{"formula": "Hg2Zn2STe3", "sg": "Pm", "case": "at 2 GPa", "xc": "mBJ", "calculated energy band gap [eV]": 0.43}